Computed values

formula & symmetry & case & method & result \\
\hline
ZrHf₂SiO₈ & No. 119 & - & GGA-PBEsol & mean electron mass 0.57 electron masses \\
BeCdH₂F₂ & No. 65 & - & rev-vdW-DF2 & lattice constant a 6.016 Å; lattice constant c 3.634 Å; density 3.630 g/cm³; mean distance to the nearest neighbour 1.587 Å \\
Mg2Cd4S5Se & P3m1 & - & GGA-PBE & lattice constant a 4.183 Å; lattice constant c 20.34 Å; density 3.972 g/cm³; mean distance to the nearest neighbour 2.528 Å \\
ordered MoS₀.₅Se₁.₅ & - & sheet, +3% uniaxial strain along a shortest lattice vector, other dimensions held & MACE-MPA-0 (machine-learned potential) & energy relative to the unstrained cell 8.919 meV/atom; uniaxial stress, positive in tension 2.903 N/m \\